DFT results

Q: What does r2SCAN give for an O atom (bonded to 3 In and 1 Zn; 3.36 Å from the defect) at interstitial H (charge +1; as a hydroxyl; nearest metals Ga at 2.4 Å, Ga at 2.6 Å, In at 2.7 Å, In at 2.8 Å and In at 2.8 Å) in a-InGaZnO4 (remark: such values missed their lab check; a learned potential made the glass)?
A: The quadrupole coupling C_Q of ¹⁷O is 3.66 MHz and the field-gradient asymmetry η is 0.73.